Computed values

When the reaction IrCp(CO)2* + O* → Ir(cyclo[CCHCHCHCH])(CO)2* + OH* on Ir(111) is calculated with RPBE//rev-vdW-DF2, the E$_{TS}$ − E$_{IS}$, with the reactants adsorbed separately as the initial state is 1.21 eV.
We ran ωB97X-D3(BJ) on gaseous HfCp(NMe2)⁺ (doublet, rearranged, cation of: (cyclopentadienyl)(dimethylamido)hafnium) and found that its E$_{ZPE}$ is 4.562 eV.
When an O atom (bonded to 2 In and 1 Zn at 1.96 to 2.11 Å) in amorphous InGaZnO4 (cooled at 3 K/ps) (defect-free, quenched sample 8) is calculated with r2SCAN with semicore states (remark: such values missed their lab check; a learned potential made the glass; the sign means little, as η is near 1), the ¹⁷O NMR quadrupolar coupling parameter C_Q is 4.76 MHz.
We ran r2SCAN on orthorhombic antipolar Hf$_{0.5}$Zr$_{0.5}$O$_{2}$ (space group No. 61, Pbca) containing scandium on 12.5% and tantalum on 12.5% of its cation sites (stress-free, one quasi-random Hf12Zr12Sc4Ta4O64 cell) (remark: not checked against measurements) and found that its shortest pseudocubic lattice parameter is 4.997 Å, its intermediate-length cell edge in the pseudocubic setting is 5.059 Å and its maximum pseudocubic lattice parameter is 5.222 Å.
We ran PBEsol on r2SCAN geometries on a silicon dopant on a nitrogen site in MoN in Pnma, no. 62 (remark: not checked against measurements; the perfect host can distort, which makes this less sure) and found that its solution energy of Si relative to bulk Si and N$_{2}$ is 4.19 eV.
We ran r2SCAN+rVV10 on Sn on Mo's site in 2H-MoSe2 in P63/mmc and found that its tin Bader net charge at a total defect charge of +1 is 1.29 e, its tin Bader net charge at a total defect charge of 0 is 1.31 e, its tin Bader net charge at a total defect charge of -1 is 1.32 e and its tin Bader net charge at a total defect charge of -2 is 1.34 e.
We ran LAK on F-for-C substitution in a monoclinic HfO$_{2}$(001) stack with Ti$_{3}$AlC(001) electrodes on both sides (2.1 Å inside the electrode from interface 1, at a site bonded to 6 Ti, 7.5×10¹³ per cm²) (remark: one site in one model; includes a wider rearrangement of the stack; far spins add noise; not checked against measurements) and found that its formation energy at the electrode's Fermi level (against F2 molecules and graphite) is -1.59 eV.
When a defect pair of a strontium dopant on a hafnium site and hydrogen at an interstitial site in baddeleyite-type HfO$_{2}$ (net spin 1 μB at charge -2 and 0 μB at charge -3) is calculated with HSE06 + one-dimensional multiphonon theory (remark: one charge is never the lowest (negative U); the pair isn't bound at some charges; one vibration describes it poorly; depends on where the coupling is taken; such values missed their lab check badly, and real capture can be far faster), the direct nonradiative multiphonon electron capture cross section at T = 300 K, initial charge state -2 is 6.5e-19 cm², the direct nonradiative multiphonon electron capture cross section at T = 150 K, initial charge state -2 is 2.5e-20 cm², the direct nonradiative multiphonon electron capture cross section at T = 450 K, initial charge state -2 is 3.2e-18 cm², the direct multiphonon rate coefficient for electron capture at T = 300 K into the defect with initial charge q = -2 is 6.1e-12 cm³/s and the thermal activation energy of σ$_{n}$ near 300 K, electron capture at q = -2 is 0.11 eV.
When the Be–O bond in gas-phase BeO is calculated with PBE0-D3(BJ)//ωB97X-D3(BJ) (remark: not checked against measurements), the bond dissociation energy at 0 K is 4.40 eV.
When the gas-phase reaction Te(SiMe3)2 + NH3 → Te(SiMe3)(NH2) + SiHMe3 is calculated with transition-state theory on ωB97M(2)//PBE0-D3(BJ) (remark: not checked against measurements; the barrier from the reactants' complex may be much higher), the log10 of the reaction frequency per molecule (s⁻¹) in 100 Pa of co-reactant at 200 °C is -32.3, the log10 of the reaction frequency per molecule (s⁻¹) in 100 Pa of co-reactant at 300 °C is -26.1 and the log10 of the reaction frequency per molecule (s⁻¹) in 100 Pa of co-reactant at 400 °C is -21.7.
When the reaction AlH* → Al* + H* on the Al/Sc-terminated Al$_{3}$Sc(111) surface is calculated with r2SCAN+rVV10//rev-vdW-DF2 (remark: the same calculation in rev-vdW-DF2 missed its lab check), the barrier height from the adsorbed reactant to the transition state is 0.41 eV.
When 1,2,4-triazole adsorbed on bare TiN(100) (1.16 nm² cell, gas at 10 Pa) is calculated with transition-state theory on rev-vdW-DF2//r2SCAN+rVV10 (remark: not checked against measurements), the log10(equilibrium coverage) of the molecularly adsorbed species at 250 °C, as a fraction of sites and with reactions neglected is -3.5.
We ran r2SCAN on Ni-doped Cu Σ5 (210)[001] symmetric tilt grain boundary (fcc) (substituting for Cu 2.6 Å from the boundary plane, one solute atom per 0.86 nm²) (remark: this method missed its lab check) and found that its energy change on moving the solute from a substitutional site in bulk Cu to the segregation site is 0.05 eV.
We ran ωB97M-V//ωB97X-D3(BJ) on dissociative electron capture by gaseous Mo(PF$_{3}$)$_{3}$ to form the Mo(PF$_{3}$)$_{2}$⁻ anion and neutral PF$_{3}$ (remark: not checked against measurements) and found that its minimum energy thermochemically required for the reaction at 0 K is 0.85 eV.
We ran r2SCAN+rVV10 on the etch step PF3(g) → F (on 1 Al) + PF2 (on 1 Al and 1 O) (PF3 breaking its P-F bond) on bare α-Al2O3(0001) (1.37 nm² cell) (remark: so low a frequency is only rough) and found that its TS imag. freq. (lower limit) is 119 cm^-1.
When a carbon dopant on a tin site in romarchite (SnO) is calculated with r2SCAN+rVV10, the nearest-neighbor C-O distance (charge state 0) is 1.32 Å and the displacement of C from the lattice site in charge state 0 is 1.00 Å.
When Si–Ge bond oxidation in Si(GeH$_{3}$)(OH)$_{2}$-GeH$_{3}$ (SiGe model cluster) by aqueous HO$_{2}$⁻ (3 further explicit waters, etchant at 1 mol/L, multistep oxidation) is calculated with B3LYP-D4/C-PCM (remark: this method missed its lab check; ωB97M-V's barriers for Ge and SiGe are far above those from measured etch rates), the free-energy increase ΔG at 25 °C between the two states identified by ωB97M-V as setting the barrier is 50.0 kJ mol⁻¹.
We ran HISS on an O vacancy in amorphous In-Zn oxide (In:Zn = 5:1) (174-atom sample no. 5) (remark: a learned potential made the glass; not checked against measurements; corrected for the glass's own relaxation) and found that its migration energy for long-range transport measured from the global-minimum site, charge state +2 is 1.39 eV.
When an O atom (bonded to 4 Ga; 3.19 Å from the defect) at interstitial H (charge +1; as a hydroxyl; nearest metals Ga at 2.2 Å, Ga at 2.3 Å, Ga at 2.6 Å, Ga at 2.9 Å and Ga at 2.9 Å) in Ga$_{2}$O$_{3}$ with an amorphous structure is calculated with r2SCAN (remark: not checked against measurements; a learned potential made the glass; includes a lasting rearrangement of the glass; without the cell's charged background, about 0.2 eV higher per unit of positive charge; with the core hole its sign may differ), the initial-state O 1s core-level shift (CLS) from the mean O binding energy in the defect-free film is 0.50 eV and the defect-induced initial-state shift in the O 1s binding energy of the same atom is 0.20 eV.
When the reaction BHF2* → BF2* + H* on Mo(111) is calculated with harmonic transition-state theory on optB88-vdW//rev-vdW-DF2 (remark: the same calculation in rev-vdW-DF2 missed its lab check on barriers; no saddle was found on the path), the lg(k$_{fwd}$/s⁻¹) at 200 °C is 12.1, the lg(k$_{fwd}$/s⁻¹) at 300 °C is 12.4, the lg(k$_{fwd}$/s⁻¹) at 400 °C is 12.7, the log10 of the backward rate constant in site⁻¹ s⁻¹ at 300 °C and unit coverages is 10.8 and the reactive sticking coefficient at 300 °C (log10) is 0.0.
When slip by 1/2[1$\bar{1}$0] on the (111) plane in ZnSe in F$\bar{4}$3m, no. 216 (in the shuffle set, with 10×10²⁰ free holes per cm³) is calculated with LDA on r2SCAN geometries (remark: not checked against measurements), the γ$_{usf}$ with in-plane atomic positions held fixed and relaxation along the plane normal is 833 mJ/m².
When a substitutional rhodium dopant in diamond-cubic Ge in Fd$\bar{3}$m, no. 227 (net spin 0 μB at charge +1 and 1 μB at charge 0) is calculated with HSE06 + one-dimensional multiphonon theory (remark: the carrier changes its orbital on the way; from an extrapolated curve; other routes probably dominate; such values missed their lab check badly, and real capture can be far faster), the direct nonradiative multiphonon electron capture cross section at T = 300 K, initial charge state +1 is 1.7e-19 cm², the direct nonradiative multiphonon electron capture cross section at T = 150 K, initial charge state +1 is 1.9e-22 cm², the direct nonradiative multiphonon electron capture cross section at T = 450 K, initial charge state +1 is 3.2e-18 cm², the direct multiphonon rate coefficient for electron capture at T = 300 K into the defect with initial charge q = +1 is 4.4e-12 cm³/s and the thermal activation energy of σ$_{n}$ near 300 K, electron capture at q = +1 is 0.22 eV.
We ran r2SCAN on an O atom (neighbours Ga at 1.87 Å (which has 3 O), Ga at 1.88 Å (5 O), Zn at 2.26 Å (5 O), Zn at 2.37 Å (5 O); 2.94 Å from the defect) at an O vacancy holding one H (charge 0; as H on metal; the missing O was bonded to 1 In and 2 Ga; nearest metals Ga at 1.6 Å, Ga at 1.9 Å, In at 2.5 Å, Zn at 3.3 Å and In at 3.5 Å) in a-In–Ga–Zn–O with cation ratio In:Ga:Zn = 1:3:2 (remark: not checked against measurements; a learned potential made the glass; it may ionize in a larger cell; this form is never the stable one in HSE06) and found that its A$_{iso}$(¹⁷O) is -75.4 MHz, its smallest-magnitude ¹⁷O A-tensor principal component is -67.8 MHz, its ¹⁷O hyperfine principal value (intermediate in magnitude) is -68.3 MHz and its largest-magnitude ¹⁷O A-tensor principal component is -90.1 MHz.
When lone silver atom on a free-standing one-layer 1T-TiS$_{2}$ membrane with two S vacancies, one in each face and as near each other as possible (where it lands) is calculated with r2SCAN+rVV10, the Bader charge on the Ag atom is -0.19 e, the Hirshfeld magnetic moment of Ag is 0.00 Bohr magnetons, the total magnetisation is 3 Bohr magnetons and the nearest-neighbour Ag–Ti distance is 2.75 Å.